{"formula": "isolated neutral Be–Ge atom pair", "case": "lowest electronic state found, head-on collision, by centre-of-mass energy", "xc": "scalar-relativistic CCSD(T)", "remark": "not checked against measurements", "minimum internuclear distance at a collision energy of 1000 eV [Å]": 0.3066, "minimum internuclear distance at a collision energy of 3000 eV [Å]": 0.1855}
{"formula": "an isolated pair of neutral Al and Sb atoms", "case": "lowest electronic state found, head-on collision, by centre-of-mass energy", "xc": "scalar-relativistic CCSD(T)", "remark": "not checked against measurements; the basis may hold a barely bound electron too tightly", "minimum internuclear distance at a collision energy of 3000 eV [Å]": 0.3649}